tetragonal YNiCuSi2 (yttrium nickel copper silicide) (I-4m2) by r2SCAN => bulk modulus 137 GPa
LaSb5O12 (R-3m) by HSE06 => calculated band gap 4.70 eV
K2LiP (P63/mmc) by LAK => density 1.78 g/cm³
Cs2SnI6 (Fm-3m) by r2SCAN => density 4.59 g/cm³, energy above competing phases -43 meV/atom, cohesive energy 2.43 eV/atom
monoclinic MnFeSi2 (manganese iron silicide) (P2_1) by r2SCAN => magnetic moment 0.79 μB/atom
cubic Rb3I (rubidium iodide) (Pm-3m) by rev-vdW-DF2 => formation energy -0.57 eV/atom
K3BiCl6 (P42/m) by r2SCAN+rVV10 => volume 28.9 Å³/atom
Na2AcCmPo4 (P2/m) by r2SCAN => volume 37.5 Å³/atom